Simulation summary

## RuSi [#221], vacancy-assisted silver migration, replacing silicon, with a silicon-site vacancy as its partner
DFT-r2SCAN results
Q_Bader(Ag), lowest-energy state: 0.00 e
μ(Ag) in the lowest-energy state: 0 μ_B
ground-state relaxation volume: -0.6 Å³
minimum Ag-Ru distance in the ground state: 2.62 Å
minimum Ag-Si distance in the ground state: 2.88 Å

## TiSi [#62], vacancy-assisted silver migration, Ti-site substitution plus Ti vacancy, b < c < a cell convention
DFT-r2SCAN results
Q_Bader(Ag), lowest-energy state: -0.16 e
μ(Ag) in the lowest-energy state: 0 μ_B
ground-state relaxation volume: 2.5 Å³
minimum Ag-Si distance in the ground state: 2.49 Å
minimum Ag-Ti distance in the ground state: 3.14 Å